{"compound": "brookite TiO2", "system": "[001]–[100] shear strain: +5.4%", "method": "r²SCAN", "mean NN distance [Å]": 1.887, "minimum distance from Ti to its nearest neighbors [Å]": 1.858, "longest Ti–X distance (X = first-shell neighbor) [Å]": 2.092}